Computed values

Ba2Sc4HfZrO12 (Pm) by BLYP (remark: doubtful) -> mh* (harmonic average over directions) 1.592 m₀
SnBiSbTe4, sheet by DFT-PBEsol -> mh* (harmonic average over directions) 0.444 m₀